Simulation summary

Crystal; Case; Functional; Remark; Isotropic ¹⁷⁷Hf hyperfine coupling a [MHz]; Axial ¹⁷⁷Hf hyperfine coupling b (A∥ = a + 2b) [MHz]
m-hafnia; complex of a hydrogen interstitial defect and a hydrogen interstitial defect, charge +1, spin 1/2, about C1 symmetry, nucleus: Hf with 7 O at 2.05 to 2.24 Å, 3.33 Å from the atom with the most spin; PBEsol on HSE06 geometries; "hardly checked against measurements for such a metal; this charge is never the stable one; the orbital term is left out, and may be large; the isotropic part lacks core polarization"; 14.7; -1.03